crystal & space group & functional & remark & lowest optical-branch frequency at the BZ center (negative for an imaginary mode) [cm^-1] \\
\hline
Pd2Co2GeSi & P-6m2 & PET-OMat-S (machine-learned potential) & not the ground state & 66.93 \\